Calculated properties

ordered InAs0.8Sb0.2 [I-4, tetragonal] was studied in r²SCAN, where its lowest optical phonon at the zone centre (negative if imaginary) equals 56.65 cm⁻¹, its mean lattice thermal conductivity at 300 K equals 14.80 W/(m K), its lattice thermal conductivity across the c axis at 300 K equals 15.02 W/(m K), its lattice thermal conductivity along the c axis at 300 K equals 14.36 W/(m K) and its mean lattice thermal conductivity at 300 K with a single isotope of each element equals 14.83 W/(m K).
Within LDA, tellurantimony (Sb2Te3) (-1.6% uniaxial strain parallel to [1-100]) is found to have a lowest optical phonon at the zone centre (negative if imaginary) of 52.49 cm⁻¹.
Within r²SCAN, ZrSc7Sb4 (zirconium scandium antimonide) [I-42m, tetragonal] is found to have a lowest optical phonon at the zone centre (negative if imaginary) of 91.15 cm⁻¹.
La2NiZn [Amm2] (at 1.5 GPa) was studied in PBEsol, where its lowest optical phonon at the zone centre (negative if imaginary) equals 52.76 cm⁻¹.
Ag3As (silver arsenide) [Pmmn, orthorhombic] was studied in HSE12, where its lowest optical phonon at the zone centre (negative if imaginary) equals 43.95 cm⁻¹.
Within LDA, Pb3SnS4 [R-3m] (at 8 GPa) is found to have a lowest optical phonon at the zone centre (negative if imaginary) of 53.81 cm⁻¹.
Within PET-OMAD-S (machine-learned potential), Ga3AlSb4 [Amm2] (+2.4% uniaxial strain along [001]) is found to have a lowest optical phonon at the zone centre (negative if imaginary) of 43.03 cm⁻¹.
ZrTi2MoGe2 (zirconium titanium molybdenum germanide) [P4mm, tetragonal] was studied in PBEsol, where its lowest optical phonon at the zone centre (negative if imaginary) equals 96.18 cm⁻¹, its resistivity from phonons at 300 K (in the basal plane) equals 21.30 μΩ cm, its resistivity from phonons at 300 K (along c) equals 59.34 μΩ cm, its electron-phonon coupling constant λ equals 0.321 and its electrons' mean free path at 300 K equals 5.261 nm.
CuHg2InTe4 (copper mercury indium telluride) [Cm, monoclinic] (ε_biax = +2.4% in the (010) plane) was studied in MACE-MPA-0 (machine-learned potential), where its lowest optical phonon at the zone centre (negative if imaginary) equals 20.80 cm⁻¹.
Within PBEsol, ZnAg2SiTe4 [I-42m, tetragonal] is found to have a lowest optical phonon at the zone centre (negative if imaginary) of 34.97 cm⁻¹, a mean lattice thermal conductivity at 300 K of 1.739 W/(m K), a lattice thermal conductivity across the c axis at 300 K of 1.888 W/(m K), a lattice thermal conductivity along the c axis at 300 K of 1.440 W/(m K) and a mean lattice thermal conductivity at 300 K with a single isotope of each element of 1.764 W/(m K).
Within PBEsol, Cu2PS4 [I-42m] is found to have a lowest optical phonon at the zone centre (negative if imaginary) of 96.95 cm⁻¹, a resistivity from phonons at 300 K (in the basal plane) of 103.3 μΩ cm, a resistivity from phonons at 300 K (along c) of 162.7 μΩ cm, an electron-phonon coupling constant λ of 0.567 and an electrons' mean free path at 300 K of 1.823 nm.
GaSb3STe5 [R3m, rhombohedral] (at a pressure of 2 GPa) was studied in r²SCAN+rVV10, where its lowest optical phonon at the zone centre (negative if imaginary) equals 21.21 cm⁻¹.
Ba2Rh [P-3m1] (on the lattice of Ba2Au) was studied in SOGGA, where its lowest optical phonon at the zone centre (negative if imaginary) equals 36.12 cm⁻¹.
Ag2AuCu [P4/mmm] was studied in MACE-MPA-0 (machine-learned potential), where its lowest optical phonon at the zone centre (negative if imaginary) equals 62.38 cm⁻¹.
Within r²SCAN, the Ba-Pd-Pt-Ag compound BaPd2Pt2Ag [Imm2, orthorhombic] is found to have a lowest optical phonon at the zone centre (negative if imaginary) of 37.29 cm⁻¹.
K3Sc2AlSb3H3 [R3, rhombohedral] was studied in HSE06, where its lowest optical phonon at the zone centre (negative if imaginary) equals 32.85 cm⁻¹.